First-principles data

When In2CuO4 (Fd-3m) is calculated with r2SCAN, the DOS within ~0.4 eV of EF is 0.441 states/eV per atom, the spin polarization near EF is -96.78 % and the largest on-site spin moment is 0.637 μ_B.
We ran PBEsol on the AlYN2(11-20) surface (R-3m) (film thickness 6.4 Å) and found that its surface energy σ is 1.76 J m⁻².
When Ag substituting for Cu in Au2CuSn3 (P63/mcm) (16.7% Ag) is calculated with PBEsol, the DOS within ~0.4 eV of EF is 0.369 states/eV per atom.
When Ga3In3Te5Se (Pm) is calculated with LDA, the DOS within ~0.4 eV of EF is 0.426 states/eV per atom.
We ran SevenNet-0 (machine-learned potential) on LaLi3CSe (P3m1) and found that its elastic stiffness c44 is 31.35 GPa, its νH is 0.237, its vL (polycrystal) is 4.923 km/s, its S-wave velocity of the polycrystalline material is 2.891 km/s and its elastic-constant Debye temperature TD is 378.4 K.
We ran Stillinger-Weber (force field) on ordered Cd0.5Hg0.5S (Cm) and found that its volume is 25.0 Å^3/atom.
We ran PBE+D3(BJ) on v_S (q = 0) (site 1 of 3) in ordered ZrS1.5Te0.5 (P3m1) (cell size N_atoms = 24) and found that its DOS within ~0.4 eV of EF is 0.454 states/eV per atom.
We ran PBEsol on In_Al (3-fold site) in PbAl5Ba5 (P-6m2) (site fraction 1/15) and found that its DOS within ~0.4 eV of EF is 0.508 states/eV per atom.
We ran PBE0@PBE on ordered In0.5Al0.5N (P3m1) and found that its calculated minimum direct band gap is 2.788 eV. Measurements on In0.5Al0.5N (alloy, wurtzite, P63mc) find an optical gap of 2.56 eV (film, sputtered on sapphire, degenerate n-type 10^20-10^21 cm-3, Burstein-Moss shifted).
When ordered K0.5Na0.5Au2 (P63mc) is calculated with PET-MAD-S 1.6 (machine-learned potential), the S-wave velocity of the polycrystalline material is 1.512 km/s and the elastic-constant Debye temperature TD is 181.3 K.
We ran PBEsol on ordered GeTe0.25Se0.75 (R3m) and found that its lattice parameter a is 7.967 Å and its c is 10.04 Å.
When the ReMo(10-10) surface (R-3m) (film thickness 5.6 Å) is calculated with PBE, the workfunction is 4.39 eV.